Formula & Symmetry & Case & Functional & Remark & Ionization potential [eV] & experiment \\
\hline
vacancy-ordered double perovskite Cs2TeCl6(1 1 1) slab & - & thickness t = 6.0 Å & r2SCAN & - & 6.23 & - \\
In2SeS & P63mc & 2D slab, 2 layers thick & LDA & doubtful & 6.21 & - \\
Zn2STe & R3m & (11-20) surface, 6.1 Å film & PBEsol & - & 5.51 & - \\
In2AlSb3(1 0 0) slab & I-4m2 & thickness t = 4.6 Å & LDA & - & 4.96 & - \\
alpha-AlH3(11-20) slab & - & thickness t = 8.8 Å & PBE & - & 6.53 & - \\
AuAlSe2 & Pmn21 & 2D slab, 1L & HSE06@PBE & doubtful & 5.62 & - \\
SrGaSiH(11-20) slab & P3m1 & thickness t = 6.3 Å & r2SCAN & - & 3.96 & - \\
GaScN2(11-20) slab & R3m & thickness t = 6.6 Å & PBEsol & - & 4.31 & - \\
Ga2AlAs3 & P3m1 & (11-20) surface, 8.1 Å film & PBE & - & 5.11 & - \\
InAlPAs(11-20) slab & R3m & thickness t = 6.1 Å & HSE06 & - & 5.65 & - \\
2H-AlN(10-10) slab & - & thickness t = 10.8 Å & TPSS & - & 5.64 & AlN (P63mc): ionisation energy 9.5 eV (air-exposed epitaxial film, unchanged after sputter and anneal, synchrotron ARUPS) \\
clausthalite (PbSe) & - & (0 0 1) face, thickness t = 18.5 Å & revPBE & - & 4.34 & - \\
MgSn2O3(0 1 0) slab & P21/m & thickness t = 8.0 Å & PBE & - & 4.32 & - \\
β-MgCl2 & P-3m1 & 2D slab, 1L & HSE06@PBE & - & 9.22 & - \\
MoSeTe & P-3m1 & 2D slab, 3 layers thick & rev-vdW-DF2 & doubtful & 4.38 & - \\
GaAlN2(11-20) slab & P3m1 & thickness t = 9.4 Å & PBE+D3(BJ) & - & 5.82 & - \\